First-principles data

PET-OMat-S (machine-learned potential) run on ordered Ta1.75Nb0.25Pt [#107] finished: volume = 17.4 Å³/atom